DFT results

Mn2RhIr (space group Cmmm) / r2SCAN / exothermicity of the F$_{2}$ uptake reaction: 7.88 eV per molecule / F$_{2}$ uptake by weight in the first reaction step: 8.0 %